Simulation summary

MgTi(110) surface [Pm-3m, no. 221], t_film = 14.1 Å
functional: DFT (PBEsol)
density of states within about 0.2 eV of the Fermi level: 1.387 states/eV per atom